DFT results

the gas-phase reaction TiF4 + NH3 → TiF3(NH2) + HF was studied in ωB97M-V//PBE0-D3(BJ) (remark: not checked against measurements; the saddle lies below the separated products; the barrier from the reactants' complex may be much higher), where its HTS − ΣH(separated reactants) at 298 K, one step equals 75.6 kJ mol⁻¹, its one-step free-energy barrier at T = 298 K and p = 1 bar, measured from the isolated reactants equals 115 kJ mol⁻¹, its one-step free-energy barrier at T = 500 K and p = 1 bar, measured from the isolated reactants equals 142 kJ mol⁻¹ and its one-step free-energy barrier at T = 700 K and p = 1 bar, measured from the isolated reactants equals 168 kJ mol⁻¹. gaseous HfF (name: hafnium monofluoride) was studied in ωB97M-V//ωB97X-D3(BJ) (remark: not checked against measurements), where its vertical EA equals -0.02 eV. the AlCl₂⁺ + NCO + 2e⁻ channel in electron ionization of gas-phase AlCl₂(NCO) was studied in r2SCAN-D4//ωB97X-D3(BJ) (remark: not checked against measurements), where its minimum energy thermochemically required for the reaction at 0 K equals 12.95 eV. Within ωB97M-V//ωB97X-D3(BJ), the gas-phase dissociation Mo(NtBu)2H2⁻ → Mo(NtBu)2H⁻ + H (remark: not checked against measurements; a ground state's spin is unsure) is found to have a 0 K dissociation energy of 3.06 eV.